Computed values

When S_P at the (111) CTB in GaP (gallium(III) phosphide) (F-43m, #216) (a rotation twin, charge +1) is calculated with PBEsol on rescaled r2SCAN geometries (VASP) (remark: not checked against measurements; uncertain by about 0.005 eV from the potential step across the fault), the segregation energy (on the site nearest the fault plane, negative if bound, from the side of the polar fault on which the guest's energy is lower) is -0.019 eV.

We ran r2SCAN (VASP) on As on P's site at the coherent twin boundary on (111) in BP (F-43m) (a rotation twin, charge 0) (remark: not checked against measurements) and found that its segregation energy (on the site nearest the fault plane, negative if bound) is -0.048 eV.

We ran PBEsol on r2SCAN geometries on Be on B's site at the intrinsic stacking fault on (111) in BN (F-43m) (charge -1) (remark: not checked against measurements) and found that its segregation energy (on the site nearest the fault plane, negative if bound, from the side of the polar fault on which the guest's energy is lower) is -0.048 eV.

We ran HSE06 on r2SCAN geometries (VASP) on Al on Ga's site at the antiphase boundary on (110) in GaSb (F-43m) (charge 0) (remark: not checked against measurements) and found that its segregation energy (on the site nearest the fault plane, negative if bound) is 0.135 eV and its segregation energy (on the lowest site near the fault, negative if bound) is 0.003 eV.

We ran r2SCAN on selenium on an oxygen site at an I1-type (0001) stacking fault in ZnO (zinc(II) oxide) (P63mc, #186) (charge 0) (remark: not checked against measurements) and found that its segregation energy (on the site nearest the fault plane, negative if bound) is -0.058 eV, its segregation energy (on the lowest site near the fault, negative if bound) is -0.068 eV and its change in the fault energy per 1% of sites (estimated for a dilute random solution) is -0.7 mJ/m².

When Ge on Ta's site at the stacking fault on (0001) in TaSi2 (P6222) (with a shift of 1/6[2-1-10]) is calculated with r2SCAN (remark: not checked against measurements; a lower structure may be missing), the segregation energy (on the site nearest the fault plane, negative if bound) is -0.169 eV and the change in the fault energy per 1% of sites (estimated for a dilute random solution) is 0.3 mJ/m².

When Ga_In at the (111) CTB in InP (indium(III) phosphide) (F-43m, #216) (a rotation twin, charge 0) is calculated with PBEsol on rescaled r2SCAN geometries (VASP) (remark: not checked against measurements), the segregation energy (on the site nearest the fault plane, negative if bound) is 0.016 eV and the segregation energy (on the lowest site near the fault, negative if bound) is 0.000 eV.

When Pb on Al's site at the coherent twin boundary on (111) in Al (Fm-3m) is calculated with RPBE on rescaled r2SCAN geometries (VASP) (remark: not checked against measurements), the segregation energy (on the site nearest the fault plane, negative if bound) is -0.110 eV.

When substitutional Sb solute on the In site at the (0001) deformation fault (I2) in InN (indium(III) nitride) (P63mc, #186) (charge 0) is calculated with r2SCAN (remark: not checked against measurements; the reference site may not be converged; the charge may not stay on the guest), the segregation energy (on the site nearest the fault plane, negative if bound) is -0.018 eV, the segregation energy (on the lowest site near the fault, negative if bound) is -0.123 eV and the change in the fault energy per 1% of sites (estimated for a dilute random solution) is -1.4 mJ/m².

We ran r2SCAN+rVV10 on rescaled rev-vdW-DF2 geometries on one Ga atom filling a single Co vacancy 0.1 Å beneath the Co/Si-terminated (100) facet of CoSi (remark: the same calculation in rev-vdW-DF2 missed its lab check on pure metals; the slab may have a lower magnetic state) and found that its segregation energy (from the like site 4.3 Å deep, negative if this site is favored) is -2.22 eV.

When substitutional Ti on the Si site 3.1 Å below the Ni-terminated δ-Ni2Si(100) surface (axes b < a < c) is calculated with rev-vdW-DF2 (remark: this method missed its lab check on pure metals), the segregation energy (from the like site 3.5 Å deep, negative if this site is favored) is 0.00 eV.

We ran r2SCAN (VASP) on Bi on As's site at the intrinsic stacking fault on (111) in InAs (F-43m) (charge 0) (remark: not checked against measurements) and found that its segregation energy (on the site nearest the fault plane, negative if bound) is -0.007 eV and its change in the fault energy per 1% of sites (of the As sites, estimated for a dilute random solution) is 0.2 mJ/m².